Computed values

Within DFT-r2SCAN, a (101̄5) Ru GB with O solute in interstitial void 1 is found to have an E_seg per defect of -2.30 eV, a specific grain-boundary energy of 0.786 J m-2, an excess volume Vex of 0.441 Å and a specific resistance of 0.846 fΩ m².
Within r2SCAN (relaxing), a (31-40) grain boundary in Ru with its roomy atom taken out is found to have an E_seg per defect of -0.748 eV, a specific grain-boundary energy of 2.76 J m-2, an excess volume Vex of 0.596 Å and a specific resistance of 0.8556 fΩ m².
a Σ5(310) Cu grain boundary with O at interstitial sites 1, 2 and 3 was studied in DFT-r2SCAN, where its E_seg per defect equals -1.21 eV, its specific grain-boundary energy equals -1.92 J m-2 and its excess volume Vex equals 1.48 Å.
Within r2SCAN (relaxing), a Σ5(310) grain boundary in Mo with S for its tight atom is found to have an E_seg per defect of -2.78 eV, an excess volume Vex of 0.790 Å and a specific resistance of 1.438 fΩ m².
a Σ11(113) grain boundary in Cu with C in hole 1, in a 4-fold cell was studied in DFT-r2SCAN, where its E_seg per defect equals -0.771 eV, its specific grain-boundary energy equals 0.0652 J m-2, its excess volume Vex equals 0.221 Å and its specific resistance equals 0.3545 fΩ m².
a Σ3 twist (110) grain boundary in Mo with O in hole 3 was studied in PET-MAD (a learned potential), where its E_seg per defect equals -1.90 eV and its excess volume Vex equals 0.290 Å.
Within PET-MAD (a learned potential), a (112̄3) boundary between ruthenium grains with interstitial sulfur impurities in cavities 1 and 2 is found to have an E_seg per defect of -1.68 eV and an excess volume Vex of 1.02 Å.
Within PET-MAD (a learned potential), an Ir Σ13(320) GB with Cl substituted for Ir at the open site is found to have an E_seg per defect of -2.52 eV and an excess volume Vex of 1.18 Å.
Within PET-MAD (a learned potential), a Σ7(123) grain boundary in W with B in hole 1 is found to have an E_seg per defect of -3.11 eV, a specific grain-boundary energy of -0.366 J m-2 and an excess volume Vex of 0.479 Å.
a Σ17(530) grain boundary in Cu with C in hole 2 and C in hole 3 and S for its tight atom was studied in PET-MAD (a learned potential), where its E_seg per defect equals -0.423 eV, its specific grain-boundary energy equals 0.361 J m-2 and its excess volume Vex equals 1.07 Å.
a Σ19(331) grain boundary in Cu with S in hole 1 and S in hole 2, in a 2-fold cell was studied in PET-MAD (a learned potential), where its E_seg per defect equals -0.729 eV, its specific grain-boundary energy equals 0.0730 J m-2 and its excess volume Vex equals 1.22 Å.
a Σ5(310) Mo grain boundary with C at both interstitial site 1 and the tight substitutional site was studied in DFT-r2SCAN, where its E_seg per defect equals -1.65 eV, its specific grain-boundary energy equals -1.53 J m-2 and its excess volume Vex equals 0.995 Å.
Within DFT-r2SCAN, the Ru (101̄3) grain boundary (structure 2) with C at interstitial site 1 is found to have an E_seg per defect of -0.944 eV, a specific grain-boundary energy of 0.422 J m-2, an excess volume Vex of 0.239 Å and a specific resistance of 0.5696 fΩ m².
a Σ7 twist (111) grain boundary in Rh with H in hole 1 and S in hole 3 and H for its roomy atom and P for its tight atom was studied in PET-MAD (a learned potential), where its E_seg per defect equals -0.808 eV and its excess volume Vex equals 0.780 Å.
a Σ5(210) GB (form II) in Cu with C_i in void 2 and O_Cu at the large-volume site was studied in DFT-r2SCAN, where its E_seg per defect equals -0.806 eV, its specific grain-boundary energy equals 0.202 J m-2, its excess volume Vex equals 0.898 Å and its specific resistance equals 0.5129 fΩ m².
Within PET-MAD (a learned potential), a Σ13(134) CSL boundary in Cu whose atomic site of large local volume is vacant is found to have an E_seg per defect of -0.0120 eV and an excess volume Vex of 0.594 Å.